Calculated properties

Crystal & Symmetry & Case & Theory & Remark & Base-10 logarithm of the number of vacancies per host atom needed to bind half of the bromine atoms at 100 °C & Base-10 logarithm of the number of vacancies per host atom needed to bind half of the bromine atoms at 400 °C & Base-10 logarithm of the number of vacancies per host atom needed to bind half of the bromine atoms at 800 °C \\
\hline
Ni$_2$Al$_3$ & P-3m1, No. 164 & V_Al–Br complex, most stable of the nonequivalent Al vacancy sites & PBEsol on rescaled r2SCAN geometries & not checked against measurements; the lowest interstitial has a host atom off its site, which may take a high barrier to reach; includes the vacancy's move to another kind of site & -45.7 & -25.5 & -16.1 \\
HfN & Fm-3m & Br trapped at a vacancy of Hf & RPBE on rescaled r2SCAN geometries & not checked against measurements; the small cell strains the interstitial, raising its energy & -63.6 & -35.5 & -22.4 \\
IrSi & Pnma & Br trapped at a vacancy of Ir & r2SCAN+rVV10 on rescaled r2SCAN geometries & not checked against measurements; the lowest interstitial has a host atom off its site, which may take a high barrier to reach; the small cell strains the interstitial, raising its energy & -47.0 & -25.8 & -16.0 \\
TiAlN$_2$ & I4$_1$/amd, No. 141 & V_N–Br complex & RPBE on rescaled r2SCAN geometries & not checked against measurements; the small cell strains the interstitial, raising its energy & -74.2 & -41.0 & -25.6 \\